Calculated properties

With r2SCAN+rVV10 in VASP, we obtain for MgCp2 adsorbed on a free sheet of graphene (coverage 0.77 per nm², intact) (remark: not checked against measurements) an adsorption energy, defined as E(adsorbate/surface) − E(surface) − E(free adsorbate) of -0.48 eV.
Calculations on adsorbed CH3NC(CH3)NCH2 on Rh(111) with r2SCAN+rVV10//rev-vdW-DF2 (remark: the same calculation in rev-vdW-DF2 missed its lab check; the slab's lower magnetic state isn't used) yield an energy of adsorption (negative = exothermic) of -3.44 eV and a formation energy taking CH4(g), NH3(g) and H2(g) as reference states of 3.48 eV.
Calculations on BCl3 adsorbed on hydroxylated α-quartz SiO2(0001) with 9.7 geminal OH groups per nm² (molecular adsorption, coverage 0.70 nm⁻²) with RPA@PBEsol//r2SCAN+rVV10 (remark: not checked against measurements) yield an adsorption energy, defined as E(adsorbate/surface) − E(surface) − E(free adsorbate) of -0.51 eV.
Calculations on H2O at bare θ-TaN(0001) with Ta termination (molecular adsorption, coverage 1.12 nm⁻²) with RPBE (remark: the same calculation in r2SCAN+rVV10 missed its lab check; the surface is metastable, as it has a lower form; at best metastable, as a reacted form is lower in r2SCAN+rVV10) yield an adsorption energy, defined as E(adsorbate/surface) − E(surface) − E(free adsorbate) of -0.43 eV.
Calculations on CO2 adsorbed on Ir(111) precovered with 5.8 O per nm² (1.03 nm² cell) with rev-vdW-DF2 (remark: this method missed its lab check on clean surfaces) yield an energy of adsorption (negative = exothermic) of -0.24 eV and a ΔE_ads relative to the clean surface (positive = weaker adsorption) of -0.07 eV.
With RPA@PBEsol//r2SCAN+rVV10, we obtain for pyridine adsorbed on fluorinated α-Al2O3(0001), with 15.3 bridging F per nm² (molecular adsorption, coverage 0.73 nm⁻²) (remark: not checked against measurements) an adsorption energy, defined as E(adsorbate/surface) − E(surface) − E(free adsorbate) of -0.25 eV.
Calculations on acetic acid adsorbed on bare rutile TiO2(110) (molecular adsorption, coverage 0.87 nm⁻²) with RPBE-D3//r2SCAN+rVV10 (remark: depends on the slab's thickness; at best metastable, as a reacted form is lower in r2SCAN+rVV10) yield an adsorption energy, defined as E(adsorbate/surface) − E(surface) − E(free adsorbate) of -1.13 eV.
With rev-vdW-DF2//r2SCAN+rVV10, we obtain for acetic acid adsorbed on Ge(100)-(2×1), with one OH and one H on each dimer, and every OH on the same side of the row (molecular adsorption, coverage 0.78 nm⁻²) (remark: not checked against measurements) an adsorption energy, defined as E(adsorbate/surface) − E(surface) − E(free adsorbate) of -0.84 eV.
Calculations on PhSH adsorbed on bare TiN(100) (molecular adsorption, coverage 0.86 nm⁻²) with vdW-DF2 (remark: the same calculation in r2SCAN+rVV10 missed its lab check) yield an adsorption energy, defined as E(adsorbate/surface) − E(surface) − E(free adsorbate) of -0.83 eV.
With rev-vdW-DF2//r2SCAN+rVV10, we obtain for dicobalt hexacarbonyl tert-butylacetylene adsorbed on Si(111), with one CH3 on each top Si atom (molecular adsorption, coverage 0.87 nm⁻²) (remark: not checked against measurements) an adsorption energy, defined as E(adsorbate/surface) − E(surface) − E(free adsorbate) of -0.65 eV.
Calculations on CH4 adsorbed on bare GaN(10-10) (coverage 1.01 per nm², intact) with rev-vdW-DF2//r2SCAN+rVV10 (remark: not checked against measurements) yield an adsorption energy, defined as E(adsorbate/surface) − E(surface) − E(free adsorbate) of -0.20 eV.
Calculations on SiH3(NMe2) adsorbed on bare monoclinic HfO2(001) (coverage 0.95 per nm², intact) with HSE06-D3//r2SCAN+rVV10 (remark: not checked against measurements; the surface is metastable, as it has a lower form; at best metastable, as a reacted form is lower in r2SCAN+rVV10; a bond of the surface opens) yield an adsorption energy, defined as E(adsorbate/surface) − E(surface) − E(free adsorbate) of -2.31 eV.
With optB88-vdW//rev-vdW-DF2, we obtain for MoH2Cp2 adsorbed on Mo(110) precovered with 6.8 O per nm² (slab cell with a surface area of 1.75 nm²) (remark: the same calculation in rev-vdW-DF2 missed its lab check on clean surfaces) an energy of adsorption (negative = exothermic) of -2.90 eV.
With r2SCAN+rVV10//rev-vdW-DF2, we obtain for adsorbed Al(CH3)2Cl on Al/Rh-terminated RhAl(110) (remark: the same calculation in rev-vdW-DF2 missed its lab check) an energy of adsorption (negative = exothermic) of -1.86 eV and an E_form using solid Al and CH4, HCl and H2 gases as references of -1.64 eV.
With r2SCAN+rVV10, we obtain for MoOCl4/H(1 ML, fcc)/Co(0001) (molecular adsorption, coverage 1.19 nm⁻²) (remark: not checked against measurements) an adsorption energy, defined as E(adsorbate/surface) − E(surface) − E(free adsorbate) of -1.04 eV.
Calculations on adsorbed MoCl5 on β-phase Mo2N(001) with a mixed Mo–N termination with r2SCAN+rVV10//rev-vdW-DF2 (remark: the same calculation in rev-vdW-DF2 missed its lab check; may include the slab's own magnetism) yield an energy of adsorption (negative = exothermic) of -7.54 eV and an E_f [reference phases: Mo(s), HCl(g), H2(g)] of -8.31 eV.
With HSE06-D3//r2SCAN+rVV10, we obtain for RuCp2 adsorbed on Si0.5Ge0.5(100)-(2×1), with one H on each dimer atom (molecular adsorption, coverage 0.82 nm⁻²) (remark: not checked against measurements; one random arrangement of the alloy) an adsorption energy, defined as E(adsorbate/surface) − E(surface) − E(free adsorbate) of -0.68 eV.
Calculations on CH4 adsorbed on Si-terminated NbSi2(10-12) with r2SCAN+rVV10//rev-vdW-DF2 (remark: the same calculation in rev-vdW-DF2 missed its lab check) yield an energy of adsorption (negative = exothermic) of -0.14 eV.
Calculations on RhF3 adsorbed on Si-terminated MnP-type RhSi(011) (axes b < a < c) with optB88-vdW//rev-vdW-DF2 (remark: the same calculation in rev-vdW-DF2 missed its lab check) yield an energy of adsorption (negative = exothermic) of -5.22 eV and an E_f [reference phases: Rh(s), HF(g), H2(g)] of -0.66 eV.
With r2SCAN+rVV10, we obtain for MgCp2 adsorbed on bare monoclinic ZrO2(-111) (molecular adsorption, coverage 0.75 nm⁻²) (remark: not checked against measurements; partly dissociated, with a bond stretched by over 18%) an adsorption energy, defined as E(adsorbate/surface) − E(surface) − E(free adsorbate) of -2.06 eV.
Calculations on H2O/CoSi2(111) (Si-terminated, Si precoverage 16.1 nm⁻²) (slab cell with a surface area of 1.12 nm²) with rev-vdW-DF2 (remark: this method missed its lab check on clean surfaces) yield an energy of adsorption (negative = exothermic) of -0.17 eV.
With rev-vdW-DF2//r2SCAN+rVV10, we obtain for GaEt3 adsorbed on fluorinated bixbyite In2O3(111), with 10.1 F per nm² (coverage 0.56 per nm², intact) (remark: not checked against measurements; its spin isn't that in which it was relaxed; the gap nearly closes, so it's sensitive to the cell and method; one of several forms of this termination; at best metastable, as a reacted form is lower in r2SCAN+rVV10) an adsorption energy, defined as E(adsorbate/surface) − E(surface) − E(free adsorbate) of -1.46 eV.
Calculations on SiMe3Cl adsorbed on amorphous Si3N4 with 4.3 NH2 and 4.3 NH per nm² (molecular adsorption, coverage 0.86 nm⁻²) with rev-vdW-DF2//r2SCAN+rVV10 (remark: not checked against measurements; one small patch, and a learned potential made the glass; the surface is metastable, as it has a lower form) yield an adsorption energy, defined as E(adsorbate/surface) − E(surface) − E(free adsorbate) of -0.48 eV.
With RPBE//rev-vdW-DF2, we obtain for adsorbed SiO on Al/Ni-terminated NiAl(110) (remark: the same calculation in rev-vdW-DF2 missed its lab check) an energy of adsorption (negative = exothermic) of -1.65 eV and a formation energy taking H2O(g), SiH4(g) and H2(g) as reference states of -0.30 eV.
With r2SCAN+rVV10, we obtain for Mo(CO)6 adsorbed on hydroxylated wurtzite ZnO(10-10), with 3.0 terminal OH, 3.0 bridging OH and 3.0 H2O per nm² (molecular adsorption, coverage 0.75 nm⁻²) (remark: not checked against measurements) an adsorption energy, defined as E(adsorbate/surface) − E(surface) − E(free adsorbate) of -0.57 eV.
With RPBE//rev-vdW-DF2, we obtain for NiCp2 adsorbed on Ni/Si-terminated NiSi(010) (axes b < a < c) (remark: the same calculation in rev-vdW-DF2 missed its lab check) an energy of adsorption (negative = exothermic) of -0.90 eV and an E_f [reference phases: Ni(s), CH4(g), H2(g)] of 13.05 eV.
Calculations on cyclo[CH2CH2CH2CH2CH2] adsorbed on Ru(10-15) with rev-vdW-DF2 (remark: this method missed its lab check) yield an energy of adsorption (negative = exothermic) of -0.79 eV and an energy of formation from CH4(g) and H2(g) of 2.67 eV.
Calculations on cyclo[CH(SiCl3)CHCHCHCH] adsorbed on Si-terminated ZrSi2(021) (axes c < a < b) with RPBE//rev-vdW-DF2 (remark: the same calculation in rev-vdW-DF2 missed its lab check) yield an energy of adsorption (negative = exothermic) of 0.01 eV and a formation energy referenced to gas-phase HCl, SiH4, CH4 and H2 of 4.52 eV.
Calculations on CH3C(CH3)NH* on Si-terminated TaSi2(10-12) with r2SCAN+rVV10//rev-vdW-DF2 (remark: the same calculation in rev-vdW-DF2 missed its lab check) yield an energy of adsorption (negative = exothermic) of -1.88 eV and a formation energy taking CH4(g), NH3(g) and H2(g) as reference states of 1.64 eV.
With optB88-vdW//rev-vdW-DF2, we obtain for HCN* on Si-terminated Mo5Si3(110) (remark: the same calculation in rev-vdW-DF2 missed its lab check) an energy of adsorption (negative = exothermic) of -1.55 eV and a formation energy taking CH4(g), NH3(g) and H2(g) as reference states of 1.54 eV.
Calculations on SiH2F2* on the Si-terminated hexagonal MoSi2(10-11) surface with rev-vdW-DF2 (remark: this method missed its lab check) yield an energy of adsorption (negative = exothermic) of -0.25 eV and a formation energy taking HF(g), SiH4(g) and H2(g) as reference states of -2.72 eV.
Calculations on AlH3(N(CH3)3) adsorbed on Al-terminated RuAl(100) precovered with 14.9 Al per nm² (slab cell with a surface area of 1.07 nm²) with rev-vdW-DF2 (remark: this method missed its lab check on clean surfaces; a bond is so stretched that an adsorbate may be little more than its pieces; an adsorbed state may be short-lived; the layer is metastable) yield an energy of adsorption (negative = exothermic) of -1.06 eV and a ΔE_ads relative to the clean surface (positive = weaker adsorption) of 1.05 eV.